Simulation summary

4H-SiC, P(Si)-F(i) pair, 4H polytype, charge 0, Cs symmetry, atom: the defect's F, with 3 Si and 6 C as neighbours by r2SCAN (remark: further local modes may be missing) => Einstein frequency along the stiffest axis (all other atoms fixed) 489 1/cm, ν̃_E (intermediate-stiffness axis, all other atoms fixed) 479 1/cm, lowest principal Einstein frequency of the atom with the rest of the lattice held fixed 465 1/cm
amorphous InGaZnO_x (In/Ga/Zn molar ratio 2/1/3), O atom (bonded to 3 In and 1 Zn at 2.09 to 2.32 Å), quenched sample no. 6, free of defects by r2SCAN (remark: such values missed their lab check; a learned potential made the glass) => ¹⁷O NMR quadrupolar coupling parameter C_Q -2.68 MHz, asymmetry parameter η of the electric field gradient tensor 0.29
quartz (SiO2) [P3_221], Hf(Si)-Cu(i) pair, charge +1, atom: Cu with 4 O at 2.05 to 2.14 Å, part of the defect by PBEsol ΔSCF on r2SCAN geometries (remark: such values missed their lab check, which had only other elements) => Cu 2p XPS chemical shift vs. interstitial Cu (q = +1) -0.28 eV
atomic F on the Al-terminated Al3Ti(110) surface, the most weakly bound atom of an adsorbed layer of 5.7 F atoms/nm² (4 per cell), with the others left on the surface, most stable site by rev-vdW-DF2 => vertical offset of F above the highest atoms of the clean substrate 0.45 Å, d_min(F–Al) 1.85 Å, d_min(F–Ti) 2.07 Å, d(F–F) to the nearest other atom of the adlayer 2.41 Å, F Bader charge -0.88 e
amorphous InZnO_x (In/Zn = 1/2), In atom (bonded to 5 O at 2.09 to 2.19 Å), quenched sample no. 4, free of defects by r2SCAN (remark: such values missed their lab check, which had only other elements; a learned potential made the glass) => ¹¹⁵In NQCC (C_Q) 301 MHz, asymmetry parameter η of the electric field gradient tensor 0.43
monoclinic P21/c phase of ZrO2 with 3.12 cat.% Sr, a compensating O-vacancy site fraction of 1.56% and an uncompensated one of 1.56%, zero stress, one Zr31SrO62 special quasirandom structure (SQS) by r2SCAN+rVV10 => mean Z* of Sr 2.38 e, mean Z* of Zr 5.23 e, mean Z* of O -2.66 e
Mg4 cluster adsorbed on clean AlN(10-10), lowest-energy geometry found, no chemical reaction with the support by PBEsol (remark: the same calculation in r2SCAN+rVV10 missed its lab check; a much lower form may have been missed; the flat form isn't level) => Eb = [n E_adatom/slab − E_cluster/slab − (n − 1) E_slab]/n 0.20 eV, energy to remove one atom from the cluster as an isolated adatom 0.72 eV, energy per atom relative to the bulk metal 0.08 eV, average energy per atom needed to remove all atoms of the cluster from the surface to vacuum as free atoms 1.63 eV, energy cost of dividing into two surface-bound clusters with 2 and 2 atoms 0.79 eV
oxygen vacancy near the interface between Al2O3 and In-terminated InAs(001), 1.8 Å into the amorphous Al2O3 from interface 2, the lower cation-terminated (001) face of InAs against Al2O3, at a site bonded to 3 Al by r2SCAN (remark: one site in one model; one charge is only metastable; the defect moves or rebonds away from this site; not converged with the cell's size; a lower structure may be missing; the same calculation in HSE06 missed its lab check) => ε(+2/0) − E_VBM, InAs 2.29 eV